Calculated properties

splitting of the Si–Br bond in Si(SiH<sub>3</sub>)<sub>3</sub>–Br (a cluster mimicking Si after halogen-based etching) by molecular water under aqueous conditions, associative pathway in pure water, 6 extra explicit H2O by PBE0-D3(BJ)/SMD//B3LYP-D4 (remark: this method missed its lab check; rough, as its top isn't a saddle) → Gibbs energy of activation at 25 °C taken as the largest increase from the reactants or any preceding minimum 27.6 kJ mol⁻¹, log10 of the Eyring rate constant per bond (s⁻¹) in pure water at 25 °C 8.0
reaction of HF with Si(OH)F<sub>2</sub>–OSiH<sub>3</sub> (model compound for SiO<sub>2</sub>) that cleaves the Si–O linkage in aqueous solution, plus 4 explicit H2O, etchant conc. 1 M, proceeding associatively on a path other than the lowest found by ωB97M-V/SMD//B3LYP-D4 (remark: this method missed its lab check) → Gibbs energy of activation at 25 °C taken as the largest increase from the reactants or any preceding minimum 37.6 kJ mol⁻¹
silicon oxidation by aqueous H<sub>2</sub>SO<sub>5</sub> in the cluster approximation (Si-Si bond of SiH<sub>2</sub>F-SiH<sub>3</sub>), 3 more H2O in the explicit shell, preassociated etchant at 1 mol/L, alternative to the lowest route, oxidation in one elementary step by PBE0-D3(BJ)/SMD//B3LYP-D4 (remark: this method missed its lab check) → Gibbs energy of activation at 25 °C taken as the largest increase from the reactants or any preceding minimum 81.0 kJ mol⁻¹
aqueous cleavage of the Si-O bond of Si-OH at a corner of the cube Si8O12, whose other corners bear H (a cluster model of SiO2) by H3PO4, explicit solvation by 3 further H2O, 1 mol dm⁻³ etchant, by an associative mechanism by ωB97M-V/SMD//B3LYP-D4 (remark: this method missed its lab check; a structure keeps a stray imaginary mode; the vibrations don't confirm a saddle) → Gibbs energy of activation at 25 °C taken as the largest increase from the reactants or any preceding minimum 79.7 kJ mol⁻¹, log10(k<sub>Eyring</sub>/s⁻¹) per bond at 25 °C with 1 mol/L etchant -1.2, common logarithm of the per-bond second-order rate constant k<sub>2</sub> in L mol⁻¹ s⁻¹ (Eyring theory, 25 °C, infinite dilution) -1.2
breaking of the Ti-O bond in a cluster model of TiO<sub>2</sub>, Ti(OH)<sub>3</sub>-OTi(OH)<sub>3</sub>, on reaction with HF<sub>2</sub>⁻ in the aqueous phase, explicit solvation by 3 further H2O, 1 mol dm⁻³ etchant, mechanism in which the metal first coordinates the new ligand by LC-ωPBE-D3(BJ)/SMD//B3LYP-D4 (remark: this method missed its lab check; the metal has fewer neighbors than in many solids, so may react far more easily than its film; the metal may hold too few waters; ωB97M-V's barriers on metals are below measured ones; forms with a further bridge, which can be much lower, were left out) → Gibbs energy of activation at 25 °C taken as the largest increase from the reactants or any preceding minimum 32.1 kJ mol⁻¹, log10(k<sub>Eyring</sub>/s⁻¹) per bond at 25 °C with 1 mol/L etchant 7.2
the aqueous cleavage of the Si-Br bond of Si(SiH3)3-Br (a cluster model of silicon after a halogen's etch) by HF2⁻, 6 further explicit waters, etchant at 1 mol/L, associative path by r2SCAN-D4/SMD//B3LYP-D4 (remark: this method missed its lab check) → Gibbs energy of activation at 25 °C taken as the largest increase from the reactants or any preceding minimum 27.8 kJ mol⁻¹, log10(k<sub>Eyring</sub>/s⁻¹) per bond at 25 °C with 1 mol/L etchant 7.9
aqueous cleavage of the Si-O bond of Si(OH)3-OB(OH)3⁻ (a cluster model of borosilicate glass) by OH⁻ with N(CH3)4⁺, associative route in 1 M pre-associated etchant with 3 extra explicit solvent waters by r2SCAN-D4/SMD//B3LYP-D4 (remark: this method missed its lab check) → Gibbs energy of activation at 25 °C taken as the largest increase from the reactants or any preceding minimum 68.7 kJ mol⁻¹, log10 of the pseudo-first-order Eyring rate constant per bond in s⁻¹ at 25 °C and 1 mol/L preassociated etchant 0.8
aqueous reaction in which F⁻ breaks the Ge-Ge bond of the Ge model cluster Ge(GeH<sub>3</sub>)(OH)<sub>2</sub>-GeH<sub>3</sub>, without additional explicit water molecules, etchant 1 mol L⁻¹, associative route by PBE0-D3(BJ)/SMD//B3LYP-D4 (remark: this method missed its lab check; with so few waters the barrier may be far off; ωB97M-V's barriers for Ge and SiGe are far above those from measured etch rates) → Gibbs energy of activation at 25 °C taken as the largest increase from the reactants or any preceding minimum 68.9 kJ mol⁻¹, log10(k<sub>Eyring</sub>/s⁻¹) per bond at 25 °C with 1 mol/L etchant 0.7
the aqueous cleavage of the W-O bond of WO2(OH)-OWO2OH (a cluster model of WO3) by F⁻, 1 further explicit water, etchant at 1 mol/L, a path on which the metal first binds the new group by PBE0-D3(BJ)/SMD//B3LYP-D4 (remark: this method missed its lab check; rough, as its top isn't a saddle; the metal has fewer neighbors than in many solids, so may react far more easily than its film; the metal may hold too few waters; with so few waters the barrier may be far off; ωB97M-V's barriers on metals are below measured ones; forms with a further bridge, which can be much lower, were left out) → Gibbs energy of activation at 25 °C taken as the largest increase from the reactants or any preceding minimum 34.4 kJ mol⁻¹, log10(k<sub>Eyring</sub>/s⁻¹) per bond at 25 °C with 1 mol/L etchant 6.8
the aqueous cleavage of the Si-O bond of Si(OSiH3)(OH)2-OSiH3 (a cluster model of SiO2) by H3PO4, 6 further explicit waters, etchant at 1 mol/L, associative path by r2SCAN-D4/SMD//B3LYP-D4 (remark: this method missed its lab check) → Gibbs energy of activation at 25 °C taken as the largest increase from the reactants or any preceding minimum 66.3 kJ mol⁻¹, log10(k<sub>Eyring</sub>/s⁻¹) per bond at 25 °C with 1 mol/L etchant 1.2
HF attack on an AlCl2(H2O)-NHAl(OH)2(H2O) cluster representing AlN with Al–N bond rupture in aqueous medium, 3 further explicit waters, etchant at 1 mol/L, a path on which the metal first binds the new group by r2SCAN-D4/SMD//B3LYP-D4 (remark: this method missed its lab check; the metal has fewer neighbors than in many solids, so may react far more easily than its film; the metal may hold too few waters; ωB97M-V's barriers on metals are below measured ones; forms with a further bridge, which can be much lower, were left out) → Gibbs energy of activation at 25 °C taken as the largest increase from the reactants or any preceding minimum 57.0 kJ mol⁻¹, log10(k<sub>Eyring</sub>/s⁻¹) per bond at 25 °C with 1 mol/L etchant 2.8
aqueous cleavage of the B-O bond of B(OH)2-OPO(OH)2 (a cluster model of borophosphosilicate glass) by water (helped by H3PO4), explicit solvation by 3 further H2O, 1 mol dm⁻³ etchant, by an associative mechanism by PBE0-D3(BJ)/SMD//B3LYP-D4 (remark: this method missed its lab check) → Gibbs energy of activation at 25 °C taken as the largest increase from the reactants or any preceding minimum 34.1 kJ mol⁻¹, log10(k<sub>Eyring</sub>/s⁻¹) per bond at 25 °C with 1 mol/L etchant 6.8
aqueous Al-As scission with H3PO4 as the etching species (AlCl2(H2O)-AsH2 cluster for AlAs), 3 further explicit waters, etchant at 1 mol/L, a second alternative to the lowest path found, a path on which the metal first binds the new group by r2SCAN-D4/SMD//B3LYP-D4 (remark: this method missed its lab check; the metal has fewer neighbors than in many solids, so may react far more easily than its film; the metal may hold too few waters; ωB97M-V's barriers on metals are below measured ones) → Gibbs energy of activation at 25 °C taken as the largest increase from the reactants or any preceding minimum 22.0 kJ mol⁻¹
breaking of the silicon–silicon bond in Si(OH)<sub>3</sub>-Si(SiH<sub>3</sub>)<sub>2</sub>GeH<sub>3</sub> (a molecular model of SiGe) by the F⁻ ion in water, explicit solvation by 3 further H2O, 1 mol dm⁻³ etchant, by an associative mechanism by PBE0-D3(BJ)/SMD//B3LYP-D4 (remark: this method missed its lab check) → Gibbs energy of activation at 25 °C taken as the largest increase from the reactants or any preceding minimum 43.9 kJ mol⁻¹, log10(k<sub>Eyring</sub>/s⁻¹) per bond at 25 °C with 1 mol/L etchant 5.1
HCl attack on an AlCl2(H2O)-AsH2 cluster representing AlAs with Al–As bond rupture in aqueous medium, 3 further explicit waters, etchant at 1 mol/L, its parts already together, an alternative to the lowest path found, direct path with no adduct by r2SCAN-D4/SMD//B3LYP-D4 (remark: this method missed its lab check; the metal has fewer neighbors than in many solids, so may react far more easily than its film; the metal may hold too few waters; ωB97M-V's barriers on metals are below measured ones) → Gibbs energy of activation at 25 °C taken as the largest increase from the reactants or any preceding minimum 54.0 kJ mol⁻¹
the aqueous oxidation of the Ge-Ge bond of Ge(OH)3-GeH3 (a cluster model of germanium) by peracetic acid with HF, 3 further explicit waters, etchant at 1 mol/L, its parts already together, an alternative to the lowest path found, multistep oxidation by ωB97M-V/C-PCM//B3LYP-D4 (remark: this method missed its lab check; probably too high, as this functional overestimates saddles with a long O-O bond; ωB97M-V's barriers for Ge and SiGe are far above those from measured etch rates) → Gibbs energy of activation at 25 °C taken as the largest increase from the reactants or any preceding minimum 101.8 kJ mol⁻¹
the aqueous oxidation of the Si-Si bond of SiH3-SiH3 (a cluster model of silicon) by HO2⁻, 6 further explicit waters, etchant at 1 mol/L, an alternative to the lowest path found, multistep oxidation by PBE0-D3(BJ)/SMD//B3LYP-D4 (remark: this method missed its lab check) → Gibbs energy of activation at 25 °C taken as the largest increase from the reactants or any preceding minimum 60.7 kJ mol⁻¹
Si–O bond cleavage in Si(OH)<sub>3</sub>-OSi(CH<sub>3</sub>)<sub>3</sub> (silylated oxide or low-k film cluster model) by HF<sub>2</sub>⁻ in aqueous solution, explicit solvation by 3 further H2O, 1 mol dm⁻³ etchant, by an associative mechanism by LC-ωPBE-D3(BJ)/SMD//B3LYP-D4 (remark: this method missed its lab check) → Gibbs energy of activation at 25 °C taken as the largest increase from the reactants or any preceding minimum 89.4 kJ mol⁻¹, log10(k<sub>Eyring</sub>/s⁻¹) per bond at 25 °C with 1 mol/L etchant -2.9
aqueous-phase hydrolysis of the Si-O linkage by H<sub>3</sub>O⁺ in the Si(CH<sub>3</sub>)<sub>2</sub>(OH)-OH cluster representing a low-κ organosilicate dielectric, explicit solvation by 3 further H2O, 1 mol dm⁻³ etchant, by an associative mechanism by ωB97M-V/C-PCM//B3LYP-D4 (remark: this method missed its lab check; probably too high, as the hydronium must stay beside the bond) → Gibbs energy of activation at 25 °C taken as the largest increase from the reactants or any preceding minimum 71.5 kJ mol⁻¹, log10(k<sub>Eyring</sub>/s⁻¹) per bond at 25 °C with 1 mol/L etchant 0.3
oxidation in aqueous solution of the Si-Si bond in Si(OH)F-Si on an edge of a ten-silicon-atom cage capped with H, mimicking a (100) face, by H<sub>2</sub>O<sub>2</sub> together with F⁻ ions, 1 mol dm⁻³ preassociated etchant, 3 further water molecules treated explicitly, oxidation in more than one elementary step by r2SCAN-D4/SMD//B3LYP-D4 (remark: this method missed its lab check) → Gibbs energy of activation at 25 °C taken as the largest increase from the reactants or any preceding minimum 23.5 kJ mol⁻¹, log10 of the pseudo-first-order Eyring rate constant per bond in s⁻¹ at 25 °C and 1 mol/L preassociated etchant 8.7
Si–N scission by 2 HF(aq) in the Si(CH<sub>3</sub>)(OH)<sub>2</sub>-NHSiH<sub>3</sub> cluster representing SiCN, associative route in 1 M pre-associated etchant with 3 extra explicit solvent waters by ωB97M-V/SMD//B3LYP-D4 (remark: this method missed its lab check; ωB97M-V's Si-N barriers are far below those from measured etch rates) → Gibbs energy of activation at 25 °C taken as the largest increase from the reactants or any preceding minimum 38.9 kJ mol⁻¹, log10 of the pseudo-first-order Eyring rate constant per bond in s⁻¹ at 25 °C and 1 mol/L preassociated etchant 6.0
breaking of the Si–H bond in SiH<sub>2</sub>(OH)-H by aqueous OH⁻, explicit solvation by 3 further H2O, 1 mol dm⁻³ etchant, by an associative mechanism by PBE0-D3(BJ)/SMD//B3LYP-D4 (remark: this method missed its lab check) → Gibbs energy of activation at 25 °C taken as the largest increase from the reactants or any preceding minimum 55.9 kJ mol⁻¹, log10(k<sub>Eyring</sub>/s⁻¹) per bond at 25 °C with 1 mol/L etchant 3.0
HF-mediated Si–N bond cleavage in the Si(NH<sub>2</sub>)<sub>3</sub>-NH<sub>2</sub> cluster model of SiN_x in water, explicit solvation by 6 further H2O, 1 mol dm⁻³ etchant, by an associative mechanism by ωB97M-V/C-PCM//B3LYP-D4 (remark: this method missed its lab check; ωB97M-V's Si-N barriers are far below those from measured etch rates) → Gibbs energy of activation at 25 °C taken as the largest increase from the reactants or any preceding minimum 33.2 kJ mol⁻¹, log10(k<sub>Eyring</sub>/s⁻¹) per bond at 25 °C with 1 mol/L etchant 7.0
H<sub>3</sub>O⁺-mediated In–O bond hydrolysis in InCl<sub>2</sub>(H<sub>2</sub>O)–OIn(OH)<sub>2</sub>(H<sub>2</sub>O) (In<sub>2</sub>O<sub>3</sub> cluster model) in aqueous solution, 3 extra explicit H2O, [etchant] = 1 M, hydrolysis pathway by r2SCAN-D4/SMD//B3LYP-D4 (remark: this method missed its lab check; the metal has fewer neighbors than in many solids, so may react far more easily than its film; the metal may hold too few waters; ωB97M-V's barriers on metals are below measured ones; forms with a further bridge, which can be much lower, were left out) → Gibbs energy of activation at 25 °C taken as the largest increase from the reactants or any preceding minimum 34.4 kJ mol⁻¹, log10(k<sub>Eyring</sub>/s⁻¹) per bond at 25 °C with 1 mol/L etchant 6.8
Si–H bond-breaking reaction of the model silicon cluster Si(SiH<sub>3</sub>)<sub>3</sub>-H with water in the aqueous phase, 2 additional explicit water molecules, pure water, direct pathway without an adduct by r2SCAN-D4/SMD//B3LYP-D4 (remark: this method missed its lab check) → Gibbs energy of activation at 25 °C taken as the largest increase from the reactants or any preceding minimum 131.6 kJ mol⁻¹, log10 of the Eyring rate constant per bond (s⁻¹) in pure water at 25 °C -10.3
aqueous Si-N bond scission in SiF<sub>3</sub>-NHSi(NH<sub>2</sub>)<sub>3</sub> (a cluster representing silicon nitride) by HF in the presence of H<sub>3</sub>O⁺, associative route in 1 M pre-associated etchant with 3 extra explicit solvent waters by ωB97M-V/SMD//B3LYP-D4 (remark: this method missed its lab check; ωB97M-V's Si-N barriers are far below those from measured etch rates) → Gibbs energy of activation at 25 °C taken as the largest increase from the reactants or any preceding minimum 42.6 kJ mol⁻¹, log10 of the pseudo-first-order Eyring rate constant per bond in s⁻¹ at 25 °C and 1 mol/L preassociated etchant 5.3
the aqueous cleavage of the Y-O bond of Y(OH)2(H2O)-OSi(OH)3 (a cluster model of a silicate of Y) by H2O2 (keeping its O-O bond), 3 further explicit waters, etchant at 1 mol/L, a path on which the metal first binds the new group by r2SCAN-D4/SMD//B3LYP-D4 (remark: this method missed its lab check; the metal has fewer neighbors than in many solids, so may react far more easily than its film; the metal may hold too few waters; ωB97M-V's barriers on metals are below measured ones; forms with a further bridge, which can be much lower, were left out) → Gibbs energy of activation at 25 °C taken as the largest increase from the reactants or any preceding minimum 30.6 kJ mol⁻¹, log10(k<sub>Eyring</sub>/s⁻¹) per bond at 25 °C with 1 mol/L etchant 7.4
cleavage of the Si–H bond in the silicon cluster model Si(SiH<sub>3</sub>)<sub>3</sub>–H by HF in aqueous solution, explicit solvation by 4 further H2O, 1 mol dm⁻³ etchant, by an associative mechanism by r2SCAN-D4/SMD//B3LYP-D4 (remark: this method missed its lab check) → Gibbs energy of activation at 25 °C taken as the largest increase from the reactants or any preceding minimum 85.7 kJ mol⁻¹, log10(k<sub>Eyring</sub>/s⁻¹) per bond at 25 °C with 1 mol/L etchant -2.2
breaking of the Ga-O bond in a cluster model of Ga<sub>2</sub>O<sub>3</sub>, GaCl<sub>2</sub>(H<sub>2</sub>O)-OGa(OH)<sub>2</sub>(H<sub>2</sub>O), on reaction with OH⁻ in the aqueous phase, 3 extra explicit H2O, [etchant] = 1 M, hydrolysis pathway by PBE0-D3(BJ)/SMD//B3LYP-D4 (remark: this method missed its lab check; the metal has fewer neighbors than in many solids, so may react far more easily than its film; the metal may hold too few waters; ωB97M-V's barriers on metals are below measured ones; forms with a further bridge, which can be much lower, were left out) → Gibbs energy of activation at 25 °C taken as the largest increase from the reactants or any preceding minimum 32.2 kJ mol⁻¹, log10(k<sub>Eyring</sub>/s⁻¹) per bond at 25 °C with 1 mol/L etchant 7.2
Si-O scission by HF(aq) in Si(OH)<sub>3</sub>-OSn(OH)<sub>3</sub> (Sn silicate cluster), explicit solvation by 3 further H2O, 1 mol dm⁻³ etchant, by an associative mechanism by ωB97M-V/C-PCM//B3LYP-D4 (remark: this method missed its lab check; the metal has fewer neighbors than in many solids, so may react far more easily than its film; the metal may hold too few waters; forms with a further bridge, which can be much lower, were left out) → Gibbs energy of activation at 25 °C taken as the largest increase from the reactants or any preceding minimum 38.3 kJ mol⁻¹, log10(k<sub>Eyring</sub>/s⁻¹) per bond at 25 °C with 1 mol/L etchant 6.1
breaking of the silicon-oxygen (Si-O) bond of Si(CH<sub>2</sub>NH<sub>2</sub>)(OH)<sub>2</sub>-OSiH<sub>3</sub>, a cluster model of a low-k film or a silane monolayer, by H<sub>3</sub>PO<sub>4</sub> in water, explicit solvation by 3 further H2O, 1 mol dm⁻³ etchant, by an associative mechanism by ωB97M-V/SMD//B3LYP-D4 (remark: this method missed its lab check) → Gibbs energy of activation at 25 °C taken as the largest increase from the reactants or any preceding minimum 49.8 kJ mol⁻¹, log10(k<sub>Eyring</sub>/s⁻¹) per bond at 25 °C with 1 mol/L etchant 4.1
the aqueous cleavage of the Al-O bond of AlCl2(H2O)-OAl(OH)2(H2O) (a cluster model of Al2O3) by H2O2 (keeping its O-O bond), 3 further explicit waters, etchant at 1 mol/L, a path on which the metal first binds the new group by r2SCAN-D4/SMD//B3LYP-D4 (remark: this method missed its lab check; the metal has fewer neighbors than in many solids, so may react far more easily than its film; the metal may hold too few waters; ωB97M-V's barriers on metals are below measured ones; forms with a further bridge, which can be much lower, were left out) → Gibbs energy of activation at 25 °C taken as the largest increase from the reactants or any preceding minimum 50.9 kJ mol⁻¹, log10(k<sub>Eyring</sub>/s⁻¹) per bond at 25 °C with 1 mol/L etchant 3.9